Calculated properties

HgTlAsS3 (Cmce) | r2SCAN and r2SCAN+rVV10 | static permittivity: 18.8
SnGeO3 (R-3) | r2SCAN+rVV10 | highest phonon frequency: 733 cm-1 | mean phonon frequency: 375 cm-1 | Debye temperature of the mean phonon frequency: 720 K | widest phonon gap: 28 cm-1 | zero point energy: 69.8 meV/atom | isochoric specific heat at 298 K: 0.388 J/(g K)
AgLaCaTe3 (P21/m) | r2SCAN+rVV10 | rms displacement at 298 K (La, a): 0.102 Å | rms displacement at 298 K (La, b): 0.086 Å | rms displacement at 298 K (La, c): 0.109 Å | rms displacement at 298 K (Te, a): 0.110 Å | rms displacement at 298 K (Te, b): 0.100 Å | rms displacement at 298 K (Te, c): 0.105 Å
CuAu-I-type GaSb0.5As0.5 | r2SCAN+rVV10 | mean linear thermal expansion (100 K): 3.2 ppm/K | mean linear thermal expansion (200 K): 5.8 ppm/K | mean linear thermal expansion (300 K): 6.5 ppm/K | mean linear thermal expansion (400 K): 6.8 ppm/K | mean linear thermal expansion (500 K): 6.9 ppm/K | mean linear thermal expansion (700 K): 7.1 ppm/K
SnZnAg2Te3S (Cm) | r2SCAN with spin–orbit coupling (remark: The undoped crystal's own electrons and holes change the coefficient by 10 μV/K or more up to 10¹⁹ per cm³ at 300 K, up to 10²⁰ at 600 K and up to 10²⁰ at 900 K, and the second set's often at heavier doping and lower temperature too. Those values, of which some even have their sign reversed, hang on the gap, and on giving electrons and holes the same relaxation time. r2SCAN usually makes a gap too narrow. HSE06 gives these bands a gap of 0.39 eV) | undoped Seebeck coefficient with scattering by density of states (300 K): -77 μV/K | undoped Seebeck coefficient with scattering by density of states (600 K): -47 μV/K | undoped Seebeck coefficient with scattering by density of states (900 K): -43 μV/K
Rh2CaB2 (Fddd) | r²SCAN | highest mode slope: 7.7 cm-1/GPa | highest mode Gruneisen parameter: 1.56 | least Gruneisen parameter of modes from 50 cm-1: 0.1 | bulk modulus: 162 GPa
holmium diboride (P6/mmm) | r²SCAN | phonon-limited resistivity at 300 K: 14.0 μΩ cm
Mo4BiAgO14 (I4), free holes | r2SCAN with spin–orbit coupling (remark: The holes are so heavy that they may hop rather than move in bands, which the calculation assumes) | Seebeck coefficient at 600 K (doping 1e+18 per cm³): 760 μV/K | Seebeck coefficient at 600 K (doping 1e+19 per cm³): 562 μV/K | Seebeck coefficient at 600 K (doping 1e+20 per cm³): 362 μV/K | Seebeck coefficient at 600 K (doping 1e+21 per cm³): 153 μV/K
Al2MgSiN4 (I-42m), n-type conduction | HSE06 with spin–orbit coupling | Seebeck coefficient at 600 K (doping 1e+18 per cm³): -462 μV/K | Seebeck coefficient at 600 K (doping 1e+19 per cm³): -267 μV/K | Seebeck coefficient at 600 K (doping 1e+20 per cm³): -102 μV/K
Ba3Sc2Ge4O14 (C2) | r²SCAN | largest Pockels coefficient: 2.58 pm/V | largest n3r: 16.6 pm/V | largest n3r over the permittivity along the field: 1.45 pm/V
zinc-blende AlP (F-43m), holes | r2SCAN with spin–orbit coupling | highest power factor over relaxation time (300 K): 22 ×10¹⁰ W/(m K² s) | highest power factor over relaxation time (600 K): 59 ×10¹⁰ W/(m K² s) | highest power factor over relaxation time (900 K): 100 ×10¹⁰ W/(m K² s)
Al4Sc2Sr6O15 (C2) | r²SCAN | static permittivity: 16.0